Simulation summary

amorphous SiBCN with 8% H (modelled as Si28B24N54C8H10), reaction Si-N + CH3OH → Si-OCH3 + H-N of one molecule with one Si-N bond, at one 1.77 Å bond picked for a low transition state, with the attacked Si bonded to 3 N and 1 C, and the leaving N to 1 H, 1 B and 1 Si at angles of 108° and 146° to the bond; transition-state theory on r²SCAN+rVV10 (remark: not checked against measurements; the glass is a bond-switching model; other bonds change too; no tunnelling or back reaction); log10 of the prefactor in s⁻¹ (including the zero-point term, 25 °C): 12.9; log10 of the prefactor in s⁻¹ (including the zero-point term, 400 °C): 13.0; log10 of the prefactor in s⁻¹ (including the zero-point term, 900 °C): 13.0
hydrogenated amorphous silicon carbide (SiC:H) with 42% H (modelled as Si40C44H60), reaction Si-C + HCl → Si-Cl + H-C of one molecule with one Si-C bond, at one 1.9 Å bond picked for a low transition state, with the attacked Si bonded to 4 C, and the leaving C to 4 Si at angles of 84°, 104° and 136° to the bond; transition-state theory on r²SCAN+rVV10 (remark: not checked against measurements; the glass is a bond-switching model; the highest of 2 saddles; rough, as the saddle's unstable mode wasn't resolved; no tunnelling or back reaction); log10 of the prefactor in s⁻¹ (including the zero-point term, 25 °C): 11.5; log10 of the rate constant in s⁻¹ (once the molecule is beside the bond, 400 °C): 7.1; log10 of the rate per bond in s⁻¹ (in equilibrium with the gas at 1 bar, 400 °C): 0.9; log10 of the prefactor in s⁻¹ (including the zero-point term, 400 °C): 12.0; log10 of the rate constant in s⁻¹ (once the molecule is beside the bond, 900 °C): 9.4; log10 of the rate per bond in s⁻¹ (in equilibrium with the gas at 1 bar, 900 °C): 2.7
amorphous InGaZnO4, reaction Zn-O + H2S → Zn-SH + H-O of one molecule with one Zn-O bond, at one 1.92 Å bond picked as typical, with the attacked Zn bonded to 4 O, and the leaving O to 1 Ga, 1 Zn and 1 In at angles of 110° and 113° to the bond; transition-state theory on r²SCAN+rVV10 (remark: not checked against measurements; a learned potential made the glass; other bonds change too; no tunnelling or back reaction); log10 of the prefactor in s⁻¹ (including the zero-point term, 25 °C): 14.0; log10 of the prefactor in s⁻¹ (including the zero-point term, 400 °C): 13.4; log10 of the prefactor in s⁻¹ (including the zero-point term, 900 °C): 13.3
amorphous SiOₓ with x = 1.75 (modelled as Si40O70), reaction Si-O + H2 → Si-H + H-O of one molecule with one Si-O bond, at one 1.63 Å bond picked for a low product, with the attacked Si bonded to 4 O, and the leaving O to 2 Si at an angle of 139° to the bond; transition-state theory on r²SCAN+rVV10 (remark: not checked against measurements; the glass is a bond-switching model; no tunnelling or back reaction); log10 of the prefactor in s⁻¹ (including the zero-point term, 25 °C): 9.8; log10 of the rate constant in s⁻¹ (once the molecule is beside the bond, 400 °C): -8.1; log10 of the rate per bond in s⁻¹ (in equilibrium with the gas at 1 bar, 400 °C): -11.0; log10 of the prefactor in s⁻¹ (including the zero-point term, 400 °C): 9.7; log10 of the rate constant in s⁻¹ (once the molecule is beside the bond, 900 °C): -0.6; log10 of the rate per bond in s⁻¹ (in equilibrium with the gas at 1 bar, 900 °C): -3.5